First-principles data

| Crystal | System | Method | Remark | Binding energy of occupied level 2 (counted from the highest, with levels of like energy grouped) [eV] | Binding energy of occupied level 3 (counted from the highest, with levels of like energy grouped) [eV] | Binding energy of occupied level 4 (counted from the highest, with levels of like energy grouped) [eV] | Binding energy of occupied level 5 (counted from the highest, with levels of like energy grouped) [eV] | Binding energy of occupied level 6 (counted from the highest, with levels of like energy grouped) [eV] | Binding energy of occupied level 7 (counted from the highest, with levels of like energy grouped) [eV] |
|---|---|---|---|---|---|---|---|---|---|
| gaseous GaPhCl2 | name: dichloro(phenyl)gallium | G0W0@ωB97X-D3(BJ)//ωB97X-D3(BJ) | not checked against measurements | 10.9 | 11.6 | 12.2 | 12.3 | 12.7 | 13.0 |
| gaseous InMe2(NSi2H6) | name: (disilylamido)dimethylindium | G0W0@ωB97X-D3(BJ)//ωB97X-D3(BJ) | not checked against measurements | 9.9 | 10.2 | 11.7 | 12.1 | 12.4 | 12.8 |
| gaseous PbMe2 | name: dimethyllead | G0W0@ωB97X-D3(BJ)//ωB97X-D3(BJ) | not checked against measurements | 9.3 | 13.4 | 13.8 | 15.3 | 21.3 | 21.9 |
| gaseous In(CF3) | name: (trifluoromethyl)indium | G0W0@ωB97X-D3(BJ)//ωB97X-D3(BJ) | not checked against measurements | 12.6 | 14.2 | 14.7 | 15.8 | 18.0 | 18.8 |
| gaseous InMe2(NC4H8) | name: dimethyl(pyrrolidino)indium | G0W0@ωB97X-D3(BJ)//ωB97X-D3(BJ) | not checked against measurements | 9.5 | 10.0 | 11.4 | 11.8 | 12.6 | 12.7 |
| gaseous Sn(Me-amd)2 | name: bis(N,N'-dimethylacetamidinato)tin | G0W0@ωB97X-D3(BJ)//ωB97X-D3(BJ) | not checked against measurements | 7.6 | 9.8 | 10.7 | 11.4 | 12.8 | 13.3 |
| gaseous Li(MeCp) | name: (methylcyclopentadienyl)lithium | G0W0@ωB97X-D3(BJ)//ωB97X-D3(BJ) | not checked against measurements | 7.9 | 11.8 | 12.1 | 12.1 | 12.8 | 14.1 |
| gaseous GaMe(AsH3) | name: (arsine)(methyl)gallium | G0W0@ωB97X-D3(BJ)//ωB97X-D3(BJ) | not checked against measurements | 10.3 | 13.1 | 13.1 | 13.7 | 21.1 | 21.3 |
| gaseous ZnCl2 | name: zinc dichloride | G0W0@ωB97X-D3(BJ)//ωB97X-D3(BJ) | not checked against measurements | 12.3 | 13.1 | 14.0 | 18.8 | 19.0 | 24.8 |
| gaseous AlBr2I | name: dibromoiodoaluminium | G0W0@ωB97X-D3(BJ)//ωB97X-D3(BJ) | not checked against measurements | 10.6 | 11.3 | 11.9 | 12.5 | 12.9 | 14.9 |
| gaseous InH2(hmds) | name: (bis(trimethylsilyl)amido)dihydridoindium | G0W0@ωB97X-D3(BJ)//ωB97X-D3(BJ) | not checked against measurements | 9.9 | 10.7 | 11.4 | 11.7 | 11.7 | 13.5 |
| gaseous AlMeCl2 | name: dichloro(methyl)aluminium | G0W0@ωB97X-D3(BJ)//ωB97X-D3(BJ) | not checked against measurements | 11.9 | 12.2 | 12.6 | 12.9 | 13.4 | 14.7 |
| gaseous SnCl3(NiPr2) | name: trichloro(diisopropylamido)tin | G0W0@ωB97X-D3(BJ)//ωB97X-D3(BJ) | not checked against measurements | 11.3 | 11.8 | 12.1 | 12.2 | 12.4 | 12.5 |
| gaseous TeH(hmds) | name: (bis(trimethylsilyl)amido)hydridotellurium | G0W0@ωB97X-D3(BJ)//ωB97X-D3(BJ) | not checked against measurements | 9.1 | 10.6 | 10.8 | 11.2 | 11.9 | 12.0 |